Computed values

With r²SCAN, we obtain for Hf3IrCoSi4 (space group Cm, monoclinic) a mean distance between the iridium site and the 3 closest atoms of 2.341 Å.